Calculated properties

trigonal RhTeBr (#156), substitutional Mn impurity at the Rh site, substituted fraction x = 1/9; rVV10; total magnetization of the cell: 3.926 Bohr magnetons; largest atomic spin magnetic moment: 3.861 Bohr magnetons
monoclinic MgCa<sub>5</sub>S<sub>6</sub> (#12), substitutional In impurity at the Ca site (site 1 of 3), dopant: In, 20%; AM05 (remark: doubtful); total magnetization of the cell: 0.200 Bohr magnetons; largest atomic spin magnetic moment: 0.074 Bohr magnetons
orthorhombic Mn<sub>2</sub>Ca<sub>3</sub>O<sub>7</sub> (#36), substitutional Al impurity at the Mn site, dopant: Al, 12.5%; PBEsol (remark: not the ground state); total magnetization of the cell: 20 Bohr magnetons; largest atomic spin magnetic moment: 2.406 Bohr magnetons
β-K2SO4-type barium orthosilicate, substitutional In impurity at the Si site, substituted fraction x = 1/4; r2SCAN; total magnetization of the cell: 1 Bohr magnetons; largest atomic spin magnetic moment: 0.423 Bohr magnetons
Mg2SiO4 (P-3m1), Mn substituting for Si, 1 in 6; PBEsol+SOC; total magnetization of the cell: 2.999 Bohr magnetons; largest atomic spin magnetic moment: 2.511 Bohr magnetons; magnitude of the largest atomic orbital magnetic moment: 0.033 Bohr magnetons
monoclinic BiLaO<sub>3</sub> (#14), neutral La vacancy, supercell of 40 atoms; PBEsol; total magnetization of the cell: 1 Bohr magnetons; largest atomic spin magnetic moment: 0.196 Bohr magnetons
huntite Mg<sub>3</sub>CaC<sub>4</sub>O<sub>12</sub>, substitutional P impurity at the O site (site 2 of 3), substituted fraction x = 1/24; r2SCAN; total magnetization of the cell: 1 Bohr magnetons; largest atomic spin magnetic moment: 0.235 Bohr magnetons
OsRuP4 (P2/m), Co substituting for Ru, 1 in 8; rMS-RPBEl; total magnetization of the cell: 1.004 Bohr magnetons; largest atomic spin magnetic moment: 0.687 Bohr magnetons
orthorhombic IrCs<sub>2</sub>OCl<sub>5</sub> (#63), substitutional F impurity at the O site, substituted fraction x = 1/4; PBEsol; total magnetization of the cell: 7 Bohr magnetons; largest atomic spin magnetic moment: 0.788 Bohr magnetons
cubic barium tin oxide, substitutional Rh impurity at the Sn site, substituted fraction x = 1/8; PBEsol; total magnetization of the cell: 1 Bohr magnetons; largest atomic spin magnetic moment: 0.516 Bohr magnetons
palmierite-type barium orthovanadate, substitutional Ge impurity at the vanadium site, substituted fraction x = 1/8; r2SCAN; total magnetization of the cell: 1 Bohr magnetons; largest atomic spin magnetic moment: 0.346 Bohr magnetons
monoclinic Fe<sub>4</sub>La<sub>3</sub>CaO<sub>12</sub> (#6), neutral O vacancy (site 2 of 8), supercell of 40 atoms; HISS; total magnetization of the cell: 40 Bohr magnetons; largest atomic spin magnetic moment: 4.227 Bohr magnetons